Simulation summary

| compound | functional | remark | Em(Ti_Al–V_Al) along [1-10] [eV] | Em(Ti_Al–V_Al) along [11-3] [eV] | activation energy for migration of the Ti interstitial or interstitialcy along [11-3] [eV] |
|---|---|---|---|---|---|
| Ti diffusion along the Σ11 (332)[1-10] symmetric tilt grain boundary in fcc Al | RPBE | the same calculation in r2SCAN missed its lab check | 1.05 | 1.49 | 1.50 |